Calculated properties

crystal, symmetry, case, method, remark, ω_max(Γ) [1/cm]
Al2 Ga1 N4 Y1, #6, constrained to the InGaAl2N4 lattice, PBEsol, without LO-TO splitting, 765